Calculated properties

DFT (PBEsol) predicts that Cl replacing Ni at the (110) twin boundary in NiSi with the MnP structure (1 solute atom per 0.68 nm²) (remark: not checked against measurements; the fracture surfaces are metastable) has a change in ideal work of separation per segregant atom, Rice-Wang thermodynamic model, segregant remaining at its as-fractured site (negative if embrittling) of -4.75 eV. harmonic transition-state theory on RPBE//rev-vdW-DF2 predicts that the reaction AlH(CH3)Br* → Al(CH3)Br* + H* on Al-terminated Al3Ta(110) has a log10 k_fwd (s⁻¹) at 200 °C of 7.3, a log10 k_fwd (s⁻¹) at 300 °C of 8.4, a log10 k_fwd (s⁻¹) at 400 °C of 9.3 and a log10 of the reaction probability per incident gas molecule at 300 °C of 0.0. r2SCAN with semicore states predicts that an O atom (bonded to 2 In and 1 Ga at 1.81 to 2.17 Å) in amorphous In-Ga-Zn-O (In:Ga:Zn = 1:3:2) (sample 4, generated by quenching, no defect introduced) (remark: such values missed their lab check; a learned potential made the glass) has a nuclear quadrupole coupling constant C_Q of ¹⁷O of 4.66 MHz. a collision-limit estimate on ωB97M-V//PBE0-D3(BJ) predicts that the gas-phase reaction BMe2(OSiH3) → BMe(OSiH3) + Me (remark: not checked against measurements) has an upper-limit estimate of log10(k∞ / s⁻¹) at T = 200 °C of -29.6, an upper-limit estimate of log10(k∞ / s⁻¹) at T = 300 °C of -21.2 and an upper-limit estimate of log10(k∞ / s⁻¹) at T = 400 °C of -15.3. one-shot HSE06 on r2SCAN+rVV10 orbitals and geometries gives a (100)-cut slab of B1-MgO (Fm-3m) with 8 cationic layers and vacuum on both sides (2×2 cell, with 1 × (O replaced by 2 Cl) on each face per 35 Å² cell) (remark: this method missed its lab check; the k-mesh can miss a band edge) an IP (bulk VBM, average of both sides) of 9.39 eV. RPBE ΔSCF on r2SCAN+rVV10 geometries gives an F atom (bonded to Si, and to Al of the surface) of intact adsorbed SiMe3F on clean NiAl(110) (surface concentration Γ = 1.08 nm⁻²) (remark: its lab check passed, but had no case like this; the hole is probably overscreened in this small cell) a BE(F 1s) relative to the Fermi edge with single-line experimental calibration of 686.83 eV. transition-state theory on optB88-vdW//r2SCAN+rVV10 gives the reaction O-H* + Hf(NEtMe)4 → O-Hf(NEtMe)3* + HNEtMe (Hf(NEtMe)4 = tetrakis(ethylmethylamido)hafnium) at a full inhibitor layer of acetylacetone (enol) (bound by Hacac + OH* → C5H7O2* + H2O; 3.3 per nm²) on amorphous HfO2 with 6.7 OH per nm² (1.19 nm² cell, gas at 10 Pa) (remark: not checked against measurements; a surface atom is drawn up, over an unknown barrier; an unconfirmed saddle; one patch of a glass that a learned potential made; with estimated vibrations) a log kb (base 10, backward reaction, s⁻¹) at 250 °C of 5.3 and a log10 of the reaction probability per impingement at T = 250 °C of -20.1. r2SCAN+rVV10 predicts that the anatase polymorph of TiO2 with 1 O-site vacancy and substitution of 2 Ti by Al per 24 formula units (lowest in energy of the arrangements tried, relaxed to σij = 0, P2/m space group) (remark: not checked against measurements) has an oxygen character of the valence-band-edge states of 0.97 and a Ti contribution to the conduction band minimum of 0.97.